Simulation summary

When GaAl<sub>2</sub>N<sub>3</sub> [P-3m1] (uniaxial strain ∥ [11-20]: +1%) is calculated with DFT (r2SCAN), the elastic strain energy is 1.316 meV per atom and the uniaxial stress (tension positive) is 4.982 GPa.
We ran PET-OMat-S (machine-learned potential) on Pt2RhSc [P4/mmm] (+1% uniaxial strain parallel to [100]) and found that its elastic strain energy is 0.839 meV per atom and its uniaxial stress (tension positive) is 1.738 GPa.
When Al<sub>3</sub>B<sub>2</sub>As<sub>5</sub> [Imm2] ((100) in-plane biaxial strain of -3%) is calculated with DFT-PBEsol, the elastic strain energy is 23.75 meV per atom and the average in-plane stress (σ<sub>xx</sub> + σ<sub>yy</sub>)/2 (tensile > 0) is -6.910 GPa.
When ordered MgSe<sub>0.5</sub>Te<sub>0.5</sub> [P3m1] ([0001]–[1-100] shear strain: +4.5%) is calculated with DFT-PBEsol, the elastic strain energy is 2.062 meV per atom and the shear stress component is 0.491 GPa.